Calculated properties

CsNa2 (I41/amd) by DFT-r2SCAN -> ΔE$_f$ 0.06 eV/atom
Be$_4$CCo (Cmcm, orthorhombic) by DFT-PBE -> ΔE$_f$ -0.21 eV/atom
As$_3$Mo$_6$Rb$_5$S$_3$ (P$\bar{6}$m2, hexagonal), treated as non-magnetic by r2SCAN+rVV10 -> ΔE$_f$ -0.58 eV/atom
Cu$_3$O$_4$ (P2$_1$/c, monoclinic) by DFT-PBE -> ΔE$_f$ -0.48 eV/atom
YMgPd2 (Fm-3m) by DFT-r2SCAN -> ΔE$_f$ -0.79 eV/atom
MoSTe (Pmma, orthorhombic) by r2SCAN+D4 -> ΔE$_f$ -0.64 eV/atom
AsTa$_2$Te$_2$ (R$\bar{3}$m, rhombohedral) by r2SCAN+rVV10 -> ΔE$_f$ -0.49 eV/atom
Cr$_2$O$_3$ (chromic oxide) (C2/m, monoclinic) by r2SCAN+U -> ΔE$_f$ -2.29 eV/atom [experiment: Cr2O3 (R-3c): formation enthalpy = -1139.7 kJ/mol, or -2.3624 eV/atom (298 K)]
PbO (lead monoxide) (Cmce, orthorhombic) by rev-vdW-DF2 -> ΔE$_f$ -1.16 eV/atom [experiment: PbO (litharge, P4/nmm): formation enthalpy = -219.4 kJ/mol (298.15 K)]
Fe$_4$Na$_5$O$_9$ (P$\bar{3}$m1, trigonal) by r2SCAN+U -> ΔE$_f$ -1.70 eV/atom
BiPO4 (I41/amd) by DFT-r2SCAN -> ΔE$_f$ -2.06 eV/atom [experiment: BiPO4 (monoclinic, P21/c): formation enthalpy = -1173 kJ/mol, or -2.026 eV/atom]
Mn2O3 (Pbcn) by r2SCAN+U+rVV10 -> ΔE$_f$ -1.96 eV/atom [experiment: Mn2O3 (phase not stated): formation enthalpy = -971 kJ/mol (298 K)]